First-principles data

GGA-PBEsol run on Y3Sc2In3N8 [Cm], (010) plane strained biaxially by +1% finished: elastic strain energy = 2.803 meV atom⁻¹, half-trace of the in-plane stress tensor (compression negative) = 3.677 GPa
rigid-ion Morse (force field) run on Ba2TiSnO6 [P4/mmm], (001) plane strained biaxially by +1% finished: elastic strain energy = 2.059 meV atom⁻¹, half-trace of the in-plane stress tensor (compression negative) = 2.418 GPa
PET-OMat-S (machine-learned potential) run on B1 lithium chloride, uniaxial ε_[001] = +1.6%, ε⊥ = 0 finished: elastic strain energy = 0.661 meV atom⁻¹, tension-positive uniaxial stress = 0.744 GPa
GGA-PBE run on Mo6GaAs [Pm-3], (001) plane strained biaxially by -2% finished: elastic strain energy = 18.66 meV atom⁻¹, half-trace of the in-plane stress tensor (compression negative) = -10.02 GPa
PET-OMat-S (machine-learned potential) run on ZrNbCN [R3m], +2% biaxial strain in the (0001) plane finished: elastic strain energy = 14.05 meV atom⁻¹, half-trace of the in-plane stress tensor (compression negative) = 9.093 GPa
rigid-ion Morse (force field) run on MgZn2O3 [Cm], (100) plane strained biaxially by +2.4% finished: elastic strain energy = 7.473 meV atom⁻¹, half-trace of the in-plane stress tensor (compression negative) = 4.222 GPa
MACE-MPA-0 (machine-learned potential) run on CsW2O6 [Fd-3m], +3% biaxial strain in the (001) plane finished: elastic strain energy = 17.03 meV atom⁻¹, half-trace of the in-plane stress tensor (compression negative) = 5.470 GPa
MACE-MPA-0 (machine-learned potential) run on W8CoNiSi2 [P422], (001) plane strained biaxially by -4.5% finished: elastic strain energy = 103.8 meV atom⁻¹, half-trace of the in-plane stress tensor (compression negative) = -27.57 GPa
Stillinger-Weber (force field) run on HgZnTe2 [P-4m2], -4.5% uniaxial strain along [001], other dimensions held finished: elastic strain energy = 13.08 meV atom⁻¹, tension-positive uniaxial stress = -3.132 GPa
PET-OMat-S (machine-learned potential) run on Ti3C2Si [P6_3/mmc], uniaxially strained by -0.5% along [1-100] finished: elastic strain energy = 0.270 meV atom⁻¹, tension-positive uniaxial stress = -1.450 GPa
PET-OMat-S (machine-learned potential) run on Hf2Zr2C3N [R-3m], (10-10) plane strained biaxially by +0.8% finished: elastic strain energy = 2.461 meV atom⁻¹, half-trace of the in-plane stress tensor (compression negative) = 3.878 GPa
GGA-PBEsol run on cubic tin telluride, +2.25% (0001) biaxial strain, out-of-plane dimension fixed finished: elastic strain energy = 9.647 meV atom⁻¹, half-trace of the in-plane stress tensor (compression negative) = 2.133 GPa